Computed values

the gas-phase dissociative ionization e⁻ + SbH(tBu)2 → SbH(tBu) + tBu⁺ + 2 e⁻ was studied in PBE0-D3(BJ)//ωB97X-D3(BJ) (remark: not checked against measurements), where its Eth (thermochemical, 0 K) equals 8.64 eV.
The band of the scissor of CH2 bonded to C and Si (one mode per cell) at the reacting site after the step O-H* + Si(nPr)Cl3 → O-Si(nPr)Cl2* + HCl on OH-terminated α-Al2O3(0001) with 15.3 bridging OH nm⁻² (1.4 nm² supercell) was studied in r2SCAN+rVV10 (remark: such values missed their lab check in r2SCAN+rVV10; the product may have lower forms), where its ν̃_harm equals 1439 cm-1 and its harmonic wavenumber with deuterium substituted for hydrogen equals 1054 cm-1.
A surface O atom (bonded to Si, and to Sb of the adsorbate; 0.4 Å below the adsorbate-free surface's top heavy atom; one of 2 alike) beside the adsorbed product of the step O-H* + O-SbCl2* → (O)2SbCl* + HCl (earlier: SbCl3 binds at O-H and loses Cl as HCl) on amorphous SiO2 surface with OH at an areal density of 4.1 nm⁻² (θ = 0.69 nm⁻²) was studied in r2SCAN on r2SCAN+rVV10 geometries (remark: one small patch, and a learned potential made the glass; the surface is metastable, as it has a lower form; the product may have lower forms; less sure, as electrons probably drifted into a level that the hole pulls down), where its net Bader charge of the core-ionized oxygen atom, core-hole charge included equals -0.84 e.
Within HSE06 ΔSCF, a Zr atom (bonded to 7 O at 1.97 to 2.55 Å; 2.8 Å from the defect's centre; 2.9 Å into the amorphous ZrO2 from the interface) at interstitial H (charge +1; 4.6 Å into the amorphous ZrO2 from the interface) in a stack of amorphous ZrO2 on amorphous SiO2 (remark: atoms' shifts narrowly missed their lab check; one small model of the interface) is found to have a ΔEB(Zr 3d) relative to the same atom in the defect-free system of 0.46 eV.